According to optB88-vdW, a neutral missing As atom (v_As) in MnRbAs in P4/nmm (24-atom cell, from the pure elements) (remark: doubtful: it includes the strain energy of another functional's geometry) has an energy of formation of 3.00 eV.

According to optB88-vdW, a neutral missing O atom (v_O) (next to 5 Li and 1 Ta) in lithium orthotantalate in C2/m (48-atom cell, from the pure elements) (remark: doubtful: it includes the strain energy of another functional's geometry) has an energy of formation of 6.23 eV.

According to r2SCAN+rVV10, a neutral S-on-Te antisite defect (S_Te) in MoSTe in P-6m2 (54-atom cell, from the pure elements) has an energy of formation of -1.47 eV.

At the r2SCAN-L level, a neutral Ru-on-Nb antisite defect (Ru_Nb) in Pd5RuNb2 in Pbam (32-atom cell, from the pure elements) (remark: doubtful: it includes the strain energy of another functional's geometry) shows an energy of formation of 2.42 eV.

At the PBEsol level, a neutral missing Tl atom (v_Tl) in Bi3TlCs4 in Pmm2 (32-atom cell, from the pure elements) shows an energy of formation of 0.71 eV.

At the SevenNet-l3i5 (machine-learned potential) level, a neutral missing Fe atom (v_Fe) (site 1 of 4) in NiFe7 in R-3m (32-atom cell, Fe-rich) shows an energy of formation of 1.50 eV.

According to OFR2, a neutral missing Mg atom (v_Mg) (next to 1 Ga, 10 Mg and 1 Zn) in GaZnMg14 in P-6m2 (48-atom cell, from the pure elements) (remark: doubtful: it includes the strain energy of another functional's geometry) has an energy of formation of 0.67 eV.

According to LDA, a neutral Hg vacancy in CdHgZn2Se4 in P1 (32-atom cell, from the pure elements) (remark: doubtful: it includes the strain energy of another functional's geometry) has an energy of formation of 2.37 eV.

At the PBEsol level, a neutral missing Na atom (v_Na) in a sheet of sodium hexachloropalladate(IV) (36-atom cell, from the pure elements) shows an energy of formation of 4.86 eV.

According to r²SCAN, a neutral missing Ni atom (v_Ni) in hexagonal silver nickelate in P63/mmc (32-atom cell, from the pure elements) (remark: doubtful: the cells may differ in a second way, such as a distortion that only some of them made, so their differences needn't come from the stated change) has an energy of formation of 4.38 eV.

According to r2SCAN+SOC, the neutral B interstitial (B_i) in In3Rh2Ti3 in P-62m (24-atom cell, from the pure elements) (remark: doubtful: it includes the strain energy of another functional's geometry) has an energy of formation of 0.84 eV.

At the r²SCAN level, a neutral Ni-on-Al antisite defect (Ni_Al) (6-fold site) in Al8ZnNi6 in R-3 (60-atom cell, from the pure elements) shows an energy of formation of 1.88 eV.

According to HSE06, a neutral Ca interstitial in Ca2Ir4ZnP3 in P-4m2 (30-atom cell, from the pure elements) (remark: doubtful: it includes the strain energy of another functional's geometry) has an energy of formation of 3.71 eV.

At the HSE06 level, a neutral missing Mn atom (v_Mn) (next to 6 Co and 6 Ni) in Ni5Co4Mn3 in Amm2 (24-atom cell, from the pure elements) (remark: doubtful: it includes the strain energy of another functional's geometry) shows an energy of formation of 1.26 eV.

According to PET-OMat-S (machine-learned potential), a neutral Co vacancy (site 1 of 2) in NbW2MoCo8 in P-4m2 (24-atom cell, from the pure elements) has an energy of formation of 1.36 eV.

At the MACE-MPA-0 (machine-learned potential) level, a neutral Sc-on-Pd antisite in Sc4RhPt2Pd in R-3m (32-atom cell, from the pure elements) shows an energy of formation of 1.98 eV.